First-principles data

1. Pt5NiSi3 in Amm2: DFT-PBEsol longest Si bond length in the first coordination shell 2.707 Å